DFT results

Within DFT (PBEsol), Cs₂UO₂I₄ (space group C2/m, no. 12) is found to have a bulk modulus of 9 GPa.
Within SevenNet-l3i5 (machine-learned potential), RuCu₄Ni (space group Amm2, no. 38) is found to have a bulk modulus of 180 GPa.
Co₃GaC (space group Pm3̄m, no. 221) was studied in HSE06 hybrid DFT, where its bulk modulus equals 266 GPa.
Within HSE06 hybrid DFT, Mg₄La₄CdAg₃In₄ (space group P4̄3m, no. 215) is found to have a bulk modulus of 54 GPa.
Within DFT (PBEsol), Ca6SnSiO2 (space group P4/mmm) is found to have a bulk modulus of 63 GPa.
CaBi₂S₄ (space group R3̄m, no. 166) was studied in r2SCAN+D3(BJ), where its bulk modulus equals 39 GPa.
V₂Fe₂PtNi₃ (space group I4mm, no. 107) was studied in r2SCAN meta-GGA, where its bulk modulus equals 203 GPa.
Within PET-OMat-S (machine-learned potential), PtIr5Al6 (space group Cmmm) is found to have a bulk modulus of 217 GPa.
Within r2SCAN+D3(BJ), Te2AsPCl2 (space group Cm) is found to have a bulk modulus of 22 GPa.
Zn₈Sn (space group I4/mmm, no. 139) (constrained to the Cu₈Sn lattice) was studied in r2SCAN meta-GGA, where its bulk modulus equals 220 GPa.
Within SevenNet-l3i5 (machine-learned potential), MoAu₅ (space group P6̄2m, no. 189) is found to have a bulk modulus of 123 GPa.
FePt₃Pd₈ (space group P2/m, no. 10) was studied in PET-OMat-S (machine-learned potential), where its bulk modulus equals 155 GPa.
Within DFT (PBEsol), PdAuSb₄ (space group P4/mmm, no. 123) is found to have a bulk modulus of 92 GPa.
Within PET-OMat-S (machine-learned potential), TiMo₂Si₃C₆ (space group P3m1, no. 156) is found to have a bulk modulus of 196 GPa.
TlMgBiI₆ (space group P312, no. 149) was studied in optB88-vdW, where its bulk modulus equals 22 GPa.
Within PET-MAD-S 1.6 (machine-learned potential), CsLiZnS2 (space group I-4m2) is found to have a bulk modulus of 31 GPa.
SrAg3Al2 (space group P6/mmm) was studied in HSE06 hybrid DFT, where its bulk modulus equals 66 GPa.
Within DFT (PBEsol), Hf₃Te₂Se (space group R32, no. 155) is found to have a bulk modulus of 120 GPa.
Within DFT (PBEsol), ScPt2Ag (space group P4/mmm) is found to have a bulk modulus of 185 GPa.
W₂NbS₅Te (space group P3m1, no. 156) was studied in GFN1-xTB (tight binding), where its bulk modulus equals 67 GPa.
Within PET-MAD-S 1.6 (machine-learned potential), In7AlN8 (space group Amm2) is found to have a bulk modulus of 145 GPa.
Within MACE-MPA-0 (machine-learned potential), Sr₂NbO₄ (space group I4/mmm, no. 139) is found to have a bulk modulus of 118 GPa.
Within PET-OMat-S (machine-learned potential), WTi5Al2 (space group P-4m2) is found to have a bulk modulus of 125 GPa.
AuBGeS₄ (space group I4̄, no. 82) was studied in r2SCAN meta-GGA, where its bulk modulus equals 64 GPa.
Zn7S2Te5 (space group R3m) was studied in Stillinger-Weber (force field), where its bulk modulus equals 78 GPa.
U₂PdC₂ (space group I4/mmm, no. 139) was studied in MACE-MPA-0 (machine-learned potential), where its bulk modulus equals 154 GPa.
CeNiSi (space group I4₁md, no. 109) was studied in r2SCAN meta-GGA, where its bulk modulus equals 112 GPa.
Sr2CoAsO6 (space group I4/m) was studied in DFT (PBEsol) (remark: not the ground state), where its bulk modulus equals 158 GPa.
Within PET-OMat-S (machine-learned potential), WCoFe₆ (space group Fmmm, no. 69) is found to have a bulk modulus of 84 GPa.
Within PET-OMAD-S (machine-learned potential), Nb₈Al (space group I4/mmm, no. 139) is found to have a bulk modulus of 146 GPa.
W₃MoSe₄Te₄ (space group Cm, no. 8) was studied in MACE-MPA-0+D3(BJ) (machine-learned potential), where its bulk modulus equals 58 GPa.
Within DFT (PBEsol), VWMn₄ (space group P3̄m1, no. 164) is found to have a bulk modulus of 299 GPa.